{"compound": "In3Sb3SeS8", "space_group": "Cm", "method": "PBE+D3", "E_f [eV atom⁻¹]": -0.5}
{"compound": "InSb3Se3Te3", "space_group": "Cm", "system": "sheet, 1 layer", "method": "LDA", "remark": "doubtful: it includes the strain energy of another functional's geometry", "E_f [eV atom⁻¹]": -0.2}
{"compound": "SnTiSrBaO6", "space_group": "No. 47", "method": "TPSS", "remark": "doubtful: it includes the strain energy of another functional's geometry", "E_f [eV atom⁻¹]": -2.7}
{"compound": "Cd3F2Br4", "space_group": "No. 139", "method": "PET-MAD-S 1.6 (machine-learned potential)", "E_f [eV atom⁻¹]": -1.4}
{"compound": "BiSbSeTe2", "space_group": "No. 160", "method": "LDA", "remark": "doubtful: it includes the strain energy of another functional's geometry", "E_f [eV atom⁻¹]": -0.2}
{"compound": "ordered W0.5Mo0.5Si2", "space_group": "No. 65", "method": "PBE", "E_f [eV atom⁻¹]": -0.4}
{"compound": "YRe2GeC", "space_group": "Cmcm", "method": "r2SCAN", "E_f [eV atom⁻¹]": -0.4}
{"compound": "V2Ti2HfN5", "space_group": "No. 71", "method": "PBE", "remark": "doubtful: it includes the strain energy of another functional's geometry", "E_f [eV atom⁻¹]": -1.6}